formula, system, theory, remark, ¹¹⁵In quadrupolar coupling constant C_Q [MHz]
amorphous InGaZnO₄, "In atom (bonded to 5 O; to 6 O without the defect; 2.51 Å from the defect) at an O vacancy (charge +2; the missing O was bonded to 3 In and 1 Zn; nearest metals In at 2.2 Å, In at 2.4 Å, Zn at 2.5 Å, In at 2.5 Å and Zn at 3.1 Å)", LAK on r2SCAN geometries, "such values missed their lab check, which had only other elements; a learned potential made the glass", 257